Computed values

Within DFT-PBE, a sheet of HfZrSeS3O2 is found to have a lattice parameter a of 3.528 angstrom, a b of 5.034 angstrom, an average nearest-neighbor distance of 2.120 angstrom, a geometric thickness (center to center of the outermost atoms) of 6.273 angstrom, a shortest center-to-vertex distance in the Se coordination polyhedron of 1.914 angstrom and a longest center-to-vertex distance in the Se coordination polyhedron of 1.914 angstrom. lautite (CuAsS) (Pnma) (-0.5% biaxial strain in the (010) plane) was studied in DFT (LDA), where its DOS within ~0.4 eV of EF equals 0.110 states/eV per atom, its strain energy Es equals 0.506 meV per atom and its average in-plane stress (tensile positive) equals -0.719 GPa. Co3NiGe4 (#146) was studied in BLYP, where its atomic volume equals 14.0 Å³ per atom. Pb2SbBr (#156) (ε_biax = +1.5% in the (0001) plane) was studied in DFT-r2SCAN, where its strain energy Es equals 1.789 meV per atom and its average in-plane stress (tensile positive) equals 0.500 GPa. Within r2SCAN+rVV10, SnSi3 (#115) is found to have a theoretical smallest direct gap of 0.641 eV. Li2NbBiO6 (R3) was studied in GLLB-SC, where its harmonic average of the effective mass of holes over crystal directions equals 2.170 m₀. Within MACE-MPA-0 (machine-learned potential), Hf6ZrTaN8 (#42) is found to have an atomic volume of 11.6 Å³ per atom. Within DFT-PBE, GeSn2N4 (#122) (remark: without LO-TO splitting) is found to have a highest phonon wavenumber at q = 0 (without LO–TO splitting) of 744 cm⁻¹. Ta2Nb3C5 (#38) was studied in DFT-PBE, where its theoretical bandgap energy equals 0.00 eV. Ni3Zn (Pm-3m) was studied in r2SCAN+rVV10 (remark: doubtful), where its average Fermi velocity equals 3.268 10⁵ m/s. Within DFT-PBE, a sheet of TaS2 is found to have a work function φ of 6.02 eV. MgZn5O6 (R3) (+1.5% biaxial strain in the (10-10) plane) was studied in PBEsol+D3(BJ), where its theoretical bandgap energy equals 1.13 eV.